Calculated properties

formula & case & method & remark & result \\
\hline
interstitial H in amorphous InGaZnO4 of low density (4.75 g/cm³) & mean over samples, Fermi level at the conduction band minimum, against ½H2 & HISS & a learned potential made the glass; not checked against measurements & formation energy at the most stable site in charge state +1 -0.74 eV; formation energy E$_f$ at the most favorable site for charge -1, with the -1 state restricted to the hydride -0.18 eV \\
H_i defect in amorphous In-Ga-Zn oxide, cation ratio In:Ga:Zn = 10:1:1 & simulation cell of 177 atoms, sample ID 6, Fermi level at the conduction band bottom, energies vs. ½H$_2$ & DFT-r2SCAN & a learned potential made the glass; not checked against measurements & formation energy at the most stable site in charge state +1 -1.69 eV; formation energy E$_f$ at the most favorable site for charge -1, with the -1 state restricted to the hydride 0.78 eV \\
H_i defect in amorphous In-Ga-Zn oxide, cation ratio In:Ga:Zn = 1:4:1 & simulation cell of 174 atoms, sample ID 7, Fermi level at the conduction band bottom, energies vs. ½H$_2$ & DFT-r2SCAN & a learned potential made the glass; not checked against measurements; includes a lasting rearrangement of the glass & ΔE$_f$ of OH adjacent to two trapped electrons at its lowest-energy site (q = -1) 0.61 eV \\
V_O defect in amorphous In-Ga-Zn oxide, In/Ga/Zn = 1/1/4 & simulation cell of 156 atoms, sample ID 2, Fermi level at the conduction band bottom, energies vs. ½O$_2$ & DD-PBE0 & a learned potential made the glass; not checked against measurements & formation energy at the most stable site in charge state 0 2.76 eV \\